* CsCuO(O2) in P21/c, (121) surface: r²SCAN+U E$_{surf}$ 0.17 J m⁻²
* CrRhF6 in R32: r²SCAN+U max. atomic moment 2.40 Bohr magnetons, saturation magnetization 0.00 T, energy change from FM to the most stable non-FM ordering -4 meV per magnetic atom
* C2 Mo3 in No. 31, (110) surface: r2SCAN vacuum work function 3.87 eV
* Si2 Zn1 in No. 194, (10-13) surface: r²SCAN+D4 vacuum work function 4.33 eV
* SrLaNi2O6 in Fm-3m, (311) surface: r2SCAN E$_{surf}$ 1.21 J m⁻²
* Co1 Mn2 N3 in No. 164, (10-12) surface: r2SCAN vacuum work function 3.97 eV
* B12 Sc8 Zn3 in No. 44: r2SCAN incompressibility 142 GPa
* Cs4 Ga4 Hg3 Te12 Zn1 in No. 15, temperature: 300: r²SCAN+rVV10 κ$_L$,c(300 K) from DFT (r2SCAN) + phonon BTE 0.22 W/m-K
* Cr1 Re2 Ti1 in No. 225: r2SCAN rigidity modulus 135 GPa, elastic modulus (E) 349 GPa
* La1 Na1 O6 Sr1 Zn3 in No. 33: r2SCAN incompressibility 99 GPa
* Cs2 Se3 Si2 Te2 in No. 198, (100) surface: r²SCAN+rVV10 E$_{surf}$ 0.20 J m⁻²
* N2 O22 W9 in No. 65: PBEsol computed E$_{gap}$ 0.00 eV
* Ag2 Au1 P6 Sn5 in No. 121: r²SCANh net magnetization 0.00 μ_B/atom
* Rh2SiSe3 in Pm: r²SCAN+rVV10 rigidity modulus 71 GPa, elastic modulus (E) 183 GPa
* Ga2(CN2)3 in R-3c, (01-12) surface: r2SCAN E$_{surf}$ 0.41 J m⁻²
* F3 Li1 O1 Ti1 in No. 7: r²SCANh computed E$_{gap}$ 4.73 eV
* Y2NiGeO6 in P21/c: r²SCAN+U max. atomic moment 1.69 Bohr magnetons, saturation magnetization 0.00 T, energy change from FM to the most stable non-FM ordering -2 meV per magnetic atom
* Ge2 Na1 Sr2 in No. 127: r2SCAN volume per atom 30.0 A^3/atom
* Si1 Sn1 Te6 Y2 in No. 36: r²SCAN+rVV10 net magnetization 0.00 μ_B/atom
* Be2 Pd1 S3 in No. 115: HSE06 volume per atom 15.7 A^3/atom
* Be3 Ca1 O7 Te1 in No. 186: DD-r²SCANH with spin-orbit coupling computed E$_{gap}$ 5.86 eV
* Ag2 Bi1 Ga1 O12 Te2 Zn2 in No. 142: r2SCAN formation energy from the elements -1.21 eV per atom
* Cu2 Gd2 O10 Sm2 Ti1 in No. 14: r²SCAN+U (remark: 4f moments left out) net magnetization 0.00 μ_B/atom
* Mn2Al8C5 in R-3m: r²SCAN, with independent particles film extinction coefficient at 248 nm 1.69, film refractive index at 248 nm 2.82
* B2 Fe1 O4 in No. 82: r²SCAN+U net magnetization 0.00 μ_B/atom
* N4 Sr2 Ti1 W1 in No. 99: r2SCAN polarised reflectance contrast ΔR at 633 nm 20 points, mean interband contribution to Im ε between 800 and 2500 nm 12.3, average 700–1350 nm optical absorption per particle volume for a small spherical nanoparticle in water 12.0 μm² per μm³, average 400–700 nm optical absorption per particle volume for a small spherical nanoparticle in water 21.8 μm² per μm³
* NH4K6Na4Be6In4AlF30 in R3m: r²SCAN+rVV10 volume per atom 12.9 A^3/atom
* Ag1 Ba3 La1 Mn2 O9 in No. 150: r2SCAN net magnetization 0.00 μ_B/atom
* Rb1 Sb2 Zn2 in No. 139, (105) surface: r2SCAN E$_{surf}$ 0.35 J m⁻²
* B1 Nb6 Ti2 in No. 63, (111) surface: PBEsol vacuum work function 4.54 eV
* B2 F10 Fe4 N2 Na1 in No. 4: r²SCAN+U theoretical density 3.58 g/cm³, decomposition energy ΔE$_d$ (compound minus competing phases) 60 meV atom⁻¹
* Cu2 O7 Sr4 in No. 14, temperature: 300: Boltzmann equation in PET-MAD, on a structure that the potential relaxed and DFT didn't wave-like tunneling fraction of κ$_L$ at 300 K from the Boltzmann transport equation with a machine learning potential 11.96 %, four-phonon scattering fraction for heat-carrying phonons at 300 K (BTE, MLIP) 7.7 %, MLIP-BTE mean free path Λ$_{50}$ at 50% thermal conductivity accumulation at 300 K 25.9 nm, BTE-calculated a-axis lattice thermal conductivity κ$_L$ at T = 300 K using a machine learning potential (MLP) 3.92 W/m-K, phononic thermal conductivity κ$_{ph}$ parallel to the crystallographic b axis at 300 K from the BTE with a machine learning potential (MLP) 2.95 W/m-K, κ$_{ph}$ ∥ c (300 K, BTE, ML potential) 3.17 W/m-K